First-principles data

Compound  Symmetry  System  Functional  Average Te 3d5/2 binding energy in the initial-state approximation [eV]  Maximum Te 3d5/2 BE difference between sites (initial-state estimate) [eV]
Bi2Pt2AuTe4  P-3m1  element: Te  r2SCAN, initial state alone  572.94  0.05